DFT results

DFT (r2SCAN) predicts that Mg6Y6PdPtAg2Al2 [P-6] has a mean density of states in a window of roughly ±0.4 eV centred on EF of 0.665 states/eV per atom and an excess enthalpy over a mechanical mixture of P-6 Mg3Y3PtAgAl and P-6 Mg3Y3PdAgAl of -0.471 meV atom⁻¹.
DFT (PBEsol) predicts that nickel replacing iron (NiFe) in MnFeGa [I4mm] (20% Ni doping) has a mean density of states in a window of roughly ±0.4 eV centred on EF of 0.870 states/eV per atom, a degree of spin polarisation around EF of 16.99 %, a net spin magnetic moment per cell of 3.335 μB and a highest spin moment of any atom of 1.066 μB.
TPSS gives copper replacing silver (CuAg) in SrAg2Si2 [I4/mmm] (25% Cu doping) a mean density of states in a window of roughly ±0.4 eV centred on EF of 0.322 states/eV per atom.
hybrid DFT (HSE06) predicts that titanium replacing hafnium (TiHf) in HfZrCr4 [F-43m] (sublattice concentration 1/4) has a mean density of states in a window of roughly ±0.4 eV centred on EF of 0.495 states/eV per atom.
DFT (r2SCAN) gives a neutral iron antisite on the zirconium site (FeZr) (14-fold site) in Zr6FeGa2 [P-62m] (27-atom supercell) a mean density of states in a window of roughly ±0.4 eV centred on EF of 0.947 states/eV per atom, a degree of spin polarisation around EF of -1.54 %, a net spin magnetic moment per cell of 3.045 μB and a highest spin moment of any atom of 2.938 μB.
DFT (PBEsol) predicts that gallium replacing silicon (GaSi) in La3Pd2Si2N3 [I4/mmm] (sublattice concentration 1/10) has a mean density of states in a window of roughly ±0.4 eV centred on EF of 0.334 states/eV per atom.
DFT (LDA) gives 1T-niobium disulfide a mean density of states in a window of roughly ±0.4 eV centred on EF of 0.539 states/eV per atom.
AM05 gives neutral hydrogen at an interstitial site (H_{i}) in Ca2SnBiO6 [R3] (30-atom supercell) a mean density of states in a window of roughly ±0.4 eV centred on EF of 0.084 states/eV per atom.
DFT (PBEsol) predicts that CoPtPdNi [I-4m2] has a mean density of states in a window of roughly ±0.4 eV centred on EF of 1.331 states/eV per atom, a degree of spin polarisation around EF of -49.11 % and a highest spin moment of any atom of 1.933 μB.
r2SCAN+SOC gives yttrium replacing lanthanum (YLa) (site 2 of 2) in La6IrCoPt2 [R3] (sublattice concentration 1/24) a mean density of states in a window of roughly ±0.4 eV centred on EF of 0.762 states/eV per atom.
DFT (PBEsol) predicts that a neutral copper antisite on the hafnium site (CuHf) (8-fold site) in Hf5Cu3 [P4/mmm] (32-atom supercell) has a mean density of states in a window of roughly ±0.4 eV centred on EF of 0.730 states/eV per atom.
MS0 predicts that a neutral As vacancy in ZrNbCAs [P-3m1] (32-atom cell) has a mean density of states in a window of roughly ±0.4 eV centred on EF of 0.298 states/eV per atom.